Si2 W3 (P4/mbm, no. 127), ε$_{biax}$ = -2% in the (001) plane / HISS+SOC / density of states within about 0.2 eV of the Fermi energy 0.354 states/eV per atom / ⟨σ$_{∥}$⟩ (tension positive) -7.740 GPa